Calculated properties

HSE predicts that a nearest-neighbor P(Si)–Sn(Si) pair in quartz (silica) (space group P3_221) (charge 0, spin 1/2, about C1 symmetry, nucleus: O with 1 Si at 1.60 Å and 1 Sn at 2.02 Å, 2.02 Å from the atom with the most spin) has an isotropic ¹⁷O hyperfine coupling a of -90.7 MHz, an axial ¹⁷O hyperfine coupling b (A∥ = a + 2b) of -31.4 MHz, a quadrupole coupling eQVzz/h of ¹⁷O of 4.07 MHz, a field-gradient asymmetry η of 0.79, a net spin on the atom (in its Voronoi cell) of 0.183 electrons and a net s spin on the atom (in its PAW sphere) of 0.011 electrons.

r²SCAN+rVV10 gives a free-standing (001) film of 2 cation layers cut from tetragonal (P42/nmc) HfO2 (indexed on a 3.6 × 3.6 × 5.2 Å cell, with 2 H2O taken up on each face per 25 Å² cell) (remark: not checked against measurements; it may have no barrier to the lower form; sensitive to the arrangement of H; only metastable) a mean bond length of H2O bound to 2 cations (at the face with the lower vacuum level) of 2.36 Å and a mean Bader charge of H2O bound to 2 cations (at the face with the lower vacuum level) of 0.00 e.

LAK on r²SCAN geometries gives an O atom (bonded to 2 In and 2 Zn; 3.39 Å from the defect) at an O vacancy with one H 3.1 Å away (charge -1; as H on metal; the missing O was bonded to 1 In, 2 Ga and 1 Zn; the metals nearest to the vacant site are Zn at 1.6 Å, In at 2.0 Å, Ga at 2.3 Å, In at 3.2 Å and Ga at 3.4 Å) in low-density a-InGaZnO4 (ρ = 5.24 g/cm³) (remark: such values missed their lab check; a learned potential made the glass; it may ionize in a larger cell; metals trap two of the electrons, and in HSE06 such forms are almost never as stable as charge +1) a quadrupole coupling C_Q of ¹⁷O of 3.53 MHz.

r²SCAN gives the 14 O atoms (those within 4 Å of the defect) at an O vacancy holding one H (charge -1; as H on metal; the missing O was bonded to 4 Zn; nearest metals Zn at 1.6 Å, Zn at 1.6 Å, Zn at 1.8 Å, Zn at 2.1 Å and Zn at 3.3 Å) in In-Zn-O in the amorphous phase (In:Zn at. ratio 1:2) (remark: not checked against measurements; a learned potential made the glass; it may ionize in a larger cell; metals trap two of the electrons, and in HSE06 such forms are almost never as stable as charge +1; without the cell's charged background, about 0.2 eV higher per unit of positive charge) a mean initial-state O 1s binding-energy shift (relative to the same atoms without the defect) of -0.11 eV.

rev-vdW-DF2 gives the band of the bend of OH bonded to two Al and Ru (the lower in wavenumber of 2 such; one mode per cell) at the reacting site after the step Ru(chd)(CO)3 → Ru(chd)(CO)2* + CO (chd = 1,3-cyclohexadiene) on hydroxylated α-Al2O3(0001), with 15.3 bridging OH per nm² (1.4 nm² cell) (remark: such values missed their lab check in r2SCAN+rVV10; the product may have lower forms) a harmonic wavenumber of 841 cm-1.

HSE06 ΔSCF on r²SCAN+rVV10 geometries predicts that a surface Zr atom (bonded to 6 O, and to F of the adsorbate; 1.2 Å below the adsorbate-free surface's top heavy atom) beside intact adsorbed CF4 on bare, unpassivated (-111) surface of the monoclinic polymorph of ZrO2 (adsorbed at an areal density of 0.75/nm²) (remark: its lab check passed, but had no case like this; less sure for a transition metal in a compound) has a core-level Zr 3d5/2 binding-energy shift (relative to the substrate's own line) of 0.22 eV.

HSE06 on r²SCAN geometries predicts that an O atom (bonded to 1 In and 3 Zn; 3.37 Å from the defect) at an O vacancy holding one H (charge -1; as H on metal; the missing O was bonded to 3 In and 1 Zn; nearest metals Zn at 1.7 Å, In at 1.9 Å, In at 2.7 Å, Zn at 3.1 Å and In at 3.2 Å) in amorphous phase of In-Ga-Zn-O with 5:1:6 cation stoichiometry (remark: such values missed their lab check; a learned potential made the glass; metals trap two of the electrons, and in HSE06 such forms are almost never as stable as charge +1) has a quadrupole coupling C_Q of ¹⁷O of -1.89 MHz.

HSE06-D3(BJ)//r²SCAN+rVV10 predicts that the etch step *Ge + *OH + HCl(g) → *Ge-Cl + H2O(g) (HCl turning OH into H2O; once the site has reacted with 1 HCl) on pristine rutile GeO2(110) (simulation cell of 1.07 nm²) (remark: not checked against measurements; a better way to the gas may need less; sensitive to the slab's thickness) has a desorption energy of the gaseous product of 2.07 eV.

ωB97M-V/SMD//B3LYP-D4 predicts that the oxidative attack of H2SO5 on the Si–Ge bond of the SiH(OH)2–GeH3 cluster model of SiGe in water (+3 explicit H2O, [preassociated etchant] = 1 M, stepwise oxidation) (remark: this method missed its lab check; the change with temperature is unreliable; ωB97M-V's barriers for Ge and SiGe are far above those from measured etch rates) has a Gibbs energy barrier at 80 °C (largest rise from the reactants or any minimum reached first) of 89.3 kJ/mol, a log10 of the Eyring rate per bond in s⁻¹ (80 °C, 1 mol/L of preassociated etchant) of -0.3, a Gibbs energy barrier at 130 °C (largest rise from the reactants or any minimum reached first) of 98.1 kJ/mol and a log10 of the Eyring rate per bond in s⁻¹ (130 °C, 1 mol/L of preassociated etchant) of 0.2.

r²SCAN ΔSCF on r²SCAN+rVV10 geometries predicts that an O atom (in C5H2F6O2; bonded to C, and to Si of the surface; accepting an H bond from O) of reacted hexafluoroacetylacetone (enol) (inserted into a surface Si-Si bond) on Si(100)-(2×1), with one F on each dimer atom (coverage 0.85 per nm²) (remark: its lab check passed, but had no case like this; other products may be lower) has a core-level O 1s binding energy (from the vacuum level of the adsorbate-free surface, calibrated to one measured line) of 538.48 eV.

HSE gives an O atom (bonded to 1 H at 0.98 Å, 1 Si at 1.67 Å and 1 Hf at 2.39 Å; bonded to the added H; 0.8 Å into the amorphous SiO2 from the interface) at interstitial H (charge +1; 1.7 Å into the amorphous SiO2 from the interface) in a stack of (001)-oriented monoclinic HfO2 on amorphous SiO2 (remark: one small model of the interface) an intrinsic-atomic-orbital (IAO) charge of O (ground state) of -0.80 e.

HISS predicts that Ga-vacancy defect near the interface of a pseudomorphically strained Al0.5Ga0.5N epilayer on GaN(0001) (GaN side of interface 1, the Ga-face (0001) of GaN facing Al0.5Ga0.5N, 1.0 Å in, 4 N neighbours) (remark: one site in one model; the same calculation in HSE06 missed its lab check) has a transition level above valence band of GaN (0/-1) of 1.78 eV, a transition level above valence band of GaN (-1/-2) of 2.28 eV and a transition level above valence band of GaN (-2/-3) of 2.71 eV.